Formula, Case, Method, Remark, ⁶⁷Zn quadrupolar coupling constant C_Q [MHz], Quadrupole asymmetry parameter η
amorphous InGaZnO4, "Zn atom (neighbours O at 2.04, 2.07, 2.08 and 2.11 Å; H at 1.71 Å; nearest metal Zn at 2.66 Å; 1.71 Å from the defect) at interstitial H (charge -1; as H on metal; nearest metals Zn at 1.7 Å, In at 1.9 Å, Zn at 2.4 Å, In at 3.1 Å and Ga at 3.5 Å)", r2SCAN, such values missed their lab check; a learned potential made the glass; usually not the lowest form at this charge, 15.0, 0.26